Computed values

diamond cubic Si (Fd-3m), interstitial Sc, charge +1, spin 1, about C3v symmetry, nucleus: Si with 4 Si at 2.32 to 2.35 Å, 4.83 Å from the atom with the most spin, mean of 3 alike by PBEsol on HSE06 geometries (remark: the ground state is unsure; the isotropic part lacks core polarization) => isotropic hyperfine interaction with the ²⁹Si nucleus -7.84 MHz, A_dip(²⁹Si) (A∥ = A_iso + 2A_dip) 0.04 MHz